First-principles data

crystal & space group & system & method & result \\
\hline
HfNbC2 & #166 & - & DFT-PBEsol & electronic density of states near the Fermi level (within about 0.2 eV) 0.313 states/eV per atom; mean magnitude of the group velocity on the Fermi surface 6.424 10⁵ m/s \\
barium titanium trisulfide & #156 & - & optB88-vdW & reciprocal of the direction-averaged inverse hole effective mass 0.971 m₀; Hill shear modulus 10.86 GPa; isotropic Young's modulus in the Voigt–Reuss–Hill (VRH) scheme 30.79 GPa; elastic modulus C11 76.52 GPa; elastic modulus C12 68.47 GPa \\
nickel monophosphide & #194 & at the lattice parameters of NiAs & AM05 & lowest Γ-point phonon frequency excluding acoustic modes (imaginary reported as negative) -25.75 cm-1 \\
ScNbSe4 & #187 & - & PBE+D3(BJ) & crystal density 5.641 g/cc; average nearest-neighbor distance 2.647 Å; a 3.462 Å; unit cell dimension c 12.87 Å; ⟨d⟩ from the Se site to its 3 NNs 2.647 Å \\